DFT results

- Cs₃InH₆ (C2/m), compare: mixture: LDA LDA equilibrium volume 19.76 Å³ per atom, E_f (LDA) -0.223 eV per atom